Simulation summary

Task: estimate the LDA result for magnesium-doped Hf$_{0.5}$Zr$_{0.5}$O$_2$ in the polar Pca2_1 phase, Mg on 3.12% of cation sites with compensating V_O on 1.56% of O sites (0 GPa, Zr$_{16}$Hf$_{15}$MgO$_{63}$ quasirandom supercell, single configuration) (remark: not checked against measurements).
Answer: VRH bulk modulus 225 GPa and Hill shear modulus, G$_H$ 107 GPa

Q: What does DD-r2SCAN give for a B–B defect pair (BSi–BSi) in α-quartz silicon(IV) oxide (space group P3$_2$21) (ground-state configuration in each charge state) (remark: the supercell may bias an open shell's anisotropy; not checked against measurements)?
A: The change in formation energy per unit tensile biaxial strain in the (001) plane for charge state -1 with the Fermi level at the valence band maximum is 91 meV/%, the lowest slope of formation energy vs. tensile strain among defect orientations, uniaxial stress along [100], charge -1, Fermi level at the valence band maximum is 27 meV/% and the maximum strain derivative of the defect formation energy over orientations, uniaxial tension along [100], charge state -1, Fermi level at the VBM is 50 meV/%.

Task: estimate the LAK on r2SCAN geometries result for an In atom (neighbours O at 2.02, 2.10, 2.11 and 2.12 Å; nearest metal Ga at 3.15 Å; 2.68 Å from the defect) at interstitial H (charge 0; as H on metal; nearest metals Zn at 1.7 Å, In at 2.1 Å, In at 2.7 Å, In at 3.1 Å and Ga at 3.3 Å) in InGaZnO$_4$ in the amorphous phase (remark: a learned potential made the glass; the structure isn't a minimum in HSE06; this form is never the stable one in HSE06).
Answer: s-orbital spin population in the atom's PAW sphere -0.004 electrons, l = 1 projected spin population in the atom's PAW augmentation sphere -0.004 electrons and l = 2 spin population in the atom's PAW augmentation sphere -0.001 electrons

Task: estimate the r2SCAN+rVV10 result for a vacancy on an outer site of N in free-standing monolayer WSi2N4 (remark: such values missed their lab check).
Answer: (1+/0) charge transition level above the VBM 0.02 eV, (1+/0) charge transition level below the CBM 2.22 eV, Fermi-level position of the +1/0 charge-state transition, with the vacuum level as zero -5.19 eV, (0/1-) charge transition level above the VBM 1.11 eV, (0/1-) charge transition level below the CBM 1.13 eV and Fermi-level position of the 0/-1 charge-state transition, with the vacuum level as zero -4.11 eV

Task: estimate the r2SCAN with HSE06 band edges result for P at an interstitial site (P$_\text{i}$) in rock-salt magnesium monoxide (each chemical potential set to the energy per atom of the pure element) (remark: a lower state may be missing; an unsure finite-size correction; not checked against measurements).
Answer: formation energy (E$_F$ = E$_g$/2) 9.00 eV and most stable charge state with the Fermi level at midgap 3 e

Task: estimate the transition-state theory on HSE06-D3(BJ)//r2SCAN+rVV10 result for the reaction O-H* + MoCl5 → O-MoCl4* + HCl at a full inhibitor layer of bis(dimethylamino)dimethylsilane (bound by SiMe2(NMe2)2 + H* → SiC4H12N* + C2H7N; 2.3 per nm²) on hydroxylated monoclinic ZrO$_2$ ($\bar{1}$11) surface with a bridging OH density of 4.5 nm⁻² (1.33 nm² supercell, gas pressure 10 Pa) (remark: not checked against measurements; a structure isn't fully relaxed; from a constrained structure, not a true saddle; the final products' energy is unknown; the reference layer relaxed to a lower form; with estimated vibrations).
Answer: log10(r$_{net}$ / s⁻¹) per site at 250 °C, competing reactions neglected -27.7, log10(r$_{net}$ / s⁻¹) per site at 400 °C, competing reactions neglected -21.6 and log10(r$_{net}$ / s⁻¹) per site at 550 °C, competing reactions neglected -17.7

Task: estimate the r2SCAN+rVV10 result for the reaction Hf(OtBu)4 → C16H35HfO4* + H* (by C-H scission; Hf(OtBu)4 = tetrakis(tert-butoxo)hafnium) at a full inhibitor layer of butanethiol (bound by BuSH → C4H9* + S* + ½ H2; 2.7 per nm²), less one molecule per cell, on clean W(110) (1.48 nm² surface unit cell).
Answer: reacting C–H bond distance at the saddle point 1.53 Å, reacting H–W bond distance at the saddle point 1.83 Å and reacting C–W bond distance at the saddle point 2.42 Å

Q: What does one-shot HSE06 on r2SCAN+rVV10 orbitals and geometries give for a (001) slab in vacuum with 2 cation layers cleaved from bulk θ-Al$_2$O$_3$ (space group C2/m) (orientation given in the axes of a 11.8 × 2.9 × 5.6 Å cell, both faces clean) (remark: not checked against measurements; the film left that phase as it relaxed, and what it became depends on the search; the k-mesh can miss a band edge)?
A: The ionization energy averaged over both surfaces is 7.69 eV, the depth of the conduction band minimum below the vacuum level, averaged over both faces is 2.88 eV and the calculated bandgap (counting any surface states) is 4.8 eV.